DFT results

GGA-PBEsol gives HgSb2 (space group No. 164) a logarithmic average phonon frequency ω_log of 6.8 meV, a defect-free London length λL of 41 nm, a superconducting coherence length in the clean limit of 439 nm, a spread of SC gap Δ(k) over the FS of 46 % and a λ × mean-squared phonon energy of 61 meV².
GGA-PBEsol gives ThIrIn5 (space group No. 123) a logarithmic average phonon frequency ω_log of 10.7 meV, a defect-free London length λL of 46 nm, a superconducting coherence length in the clean limit of 5175 nm and a λ × mean-squared phonon energy of 59 meV².